Simulation summary

Calculations on V on W's site in Sr3WN4 in Pmn21 with DD-RSH-CAM yield a transition level above valence band (+1/0) of 0.89 eV, a transition level below conduction band (+1/0) of 2.92 eV, a transition level above valence band (0/-1) of 1.78 eV and a transition level below conduction band (0/-1) of 2.03 eV.

Calculations on a random solid solution of Al0.511In0.489Sb in F-43m with HSE06 yield a calculated band gap with spin-orbit coupling of 1.10 eV and a calculated gap bowing of 0.20 eV.

With r²SCAN, we obtain for the Heusler Ni2TiGa (111) surface (a half layer of Ga termination above Ni) a work function of 4.9 eV.

With HSE06, we obtain for the (100) surface of BaZnO2 in Cmcm (ending in BaZnO2 over BaZnO2, from the bulk band edges) an electron affinity of 1.1 eV.